{"formula": "F atom elimination from RuO2F2 upon gas-phase electron capture to leave the RuO2F⁻ anion", "xc": "r2SCAN-D4//ωB97X-D3(BJ)", "remark": "not checked against measurements", "thermochemical onset at 0 K [eV]": 0.61}
{"formula": "Ti–S bond scission on electron attachment to gas-phase TiS giving Ti⁻ and neutral S", "xc": "r2SCAN-D4//ωB97X-D3(BJ)", "remark": "not checked against measurements", "thermochemical onset at 0 K [eV]": 4.70}